* hydroxylated α-cristobalite SiO₂(101) (single silanols, 4.9 OH/nm²), band of the antisymmetric Si-O stretch of O bonded to two Si (one mode per cell) at the reacting site before the step O-SiMe3* + HfCl4 → O-HfCl3* + SiMe3Cl (earlier: SiMe3(NMe2) binds at O-H and loses NMe2 as HNMe2), 1.6 nm² surface cell: rev-vdW-DF2 (remark: not checked against measurements) IR intensity per cell from the dynamic dipole normal to the surface 340 km/mol